Simulation summary

crystal, space group, method, atomic volume [Å³ per atom]
Mg2AlVO6, #146, r2SCAN, 9.6